First-principles data

## tetragonal Na$_{2}$SnBrI$_{3}$ (space group I4mm), at 1.5 GPa
r2SCAN results
volume: 39.6 Å³ per atom

## trigonal Sb$_{2}$CuTe$_{4}$ (space group P3m1)
rev-vdW-DF2 results
volume: 30.1 Å³ per atom

## orthorhombic HfZr$_{2}$N (space group Immm), -0.75% biaxial strain in the (001) plane
r2SCAN results
longest distance from Zr to its first shell of neighbours: 2.267 Å
strain normal to the (001) plane: 0.471 %

## triclinic BaNa$_{2}$GeSSe$_{3}$ (space group P1)
r2SCAN results
hole mass (harmonic mean over directions): 1.055 m_e